Simulation summary

According to DFT (PBEsol), a (100)-oriented Rb4IrO4 surface [#87] (12.2 Å film) (remark: not the ground state) has an ionization energy of 1.52 eV. At the DFT (r2SCAN) level, Y8O5N [#21] shows a formation energy of -2.47 eV/atom.